Ti7Te8 [P3m1] by r2SCAN+rVV10 (remark: the magnetic order is undecided) → maximum local magnetic moment 0.97 μB, modulus of the electron spin polarization P(EF) 0.00 %
(30-2) Mn2Li6ON2S surface [Pc, #7] by r2SCAN → surface energy γ 0.8 J/m2
potassium cyanide [Pmmn, #59] by r2SCAN → ρ_calc 1.60 g/cm^3, formation energy with respect to competing phases 121 meV atom⁻¹, cohesive energy 4.79 eV/atom; vs experiment: KCN (cubic, Fm-3m): density = 1.553 g/cm³ (single crystal, 298 K)
TiAl2S4 [Pnma, #62] by HSE06+D3 → theoretical smallest direct gap 1.59 eV, ρ_calc 2.99 g/cm^3
GaFe2MnN4 [I-42m, #121] by r2SCAN → mean atomic volume 11 Å³/atom
InTa3N6 [C2/m] by r2SCAN → ρ_calc 9.37 g/cm^3, formation energy with respect to competing phases 72 meV atom⁻¹, cohesive energy 6.47 eV/atom
RuAgF4 [P21/c, #14] by LAK → ρ_calc 5.78 g/cm^3
Pd2SnS12 [P1] by r2SCAN+rVV10 → net magnetization 0.0 μ_B/atom
AlFe4GeO8 [P213, #198] by r2SCAN → ρ_calc 5.29 g/cm^3, formation energy with respect to competing phases 55 meV atom⁻¹, cohesive energy 5.35 eV/atom
Ga3La5Ba [P21/c, #14] by r2SCAN → mean atomic volume 33 Å³/atom
BeLi2GeO4 [Pc, #7] by AFQMC on cohesion (with the RPA's size correction) → AFQMC cohesive energy 5.16 eV/atom, relative correlation contribution to the cohesive energy 32 %
LaGaWO6 [P21/c] by r2SCAN → ΔEf -2.7 eV/atom
marcasite-type MnSb2 [Pnnm] by r2SCAN → bulk elastic modulus 55 GPa
PbFe2O4 [P1], start: r²SCAN by DFT (r2SCAN) → band gap of the r2SCAN starting point for G0W0 2.48 eV
CuMn2Ti3O [Fd-3m, #227], double counting: fixed, bands: pbesol, kelvin: 600 by PBEsol+DMFT at 600 K with a fixed double counting, paramagnetic → DMFT-calculated electronic gap of the paramagnet 0.0 eV, DMFT quasiparticle mass enhancement m*/mb 2.59, DMFT electronic specific heat coefficient per formula unit 42.9 mJ/(mol K²), local magnetic moment at long times in dynamical mean-field theory 1.91 μB, DMFT instantaneous local magnetic moment 2.74 μB
Ti2MoFe6 [R-3m], (10-17) surface by r2SCAN → surface energy γ 2.6 J/m2
Sn2ZnSb2 [F222, #22] by r2SCAN+rVV10 → ΔEf -0.1 eV/atom
NiMgLa2O5 [I4/mmm, #139] by r2SCAN+U → theoretical smallest direct gap 2.36 eV
Hf2Si3Bi2 [Pmmn] by r2SCAN+rVV10 → mean atomic volume 21 Å³/atom
(001) AgCuPd4Ni2 surface [P4/mmm, #123] by r2SCAN → surface energy γ 1.3 J/m2
MoCrF7 [C2/c, #15] by r2SCAN+U+rVV10 → maximum local magnetic moment 2.38 μB, net magnetization 0.00 T, energy advantage of parallel spin alignment over the best alternative arrangement -9 meV per magnetic atom
ZrYAsS5 [P21, #4] by r2SCAN+rVV10 → ΔEf -1.5 eV/atom
MgMoN2 [P63/mmc] by r2SCAN → bulk elastic modulus 264 GPa
CsAlPO4F [P213, #198] by HSEsol → theoretical smallest direct gap 6.73 eV, ρ_calc 3.08 g/cm^3